| formula | symmetry | theory | computed band gap Eg [eV] |
|---|---|---|---|
| Mo2Cu3AgTe8 | C2, monoclinic | HSE06 | 0.86 |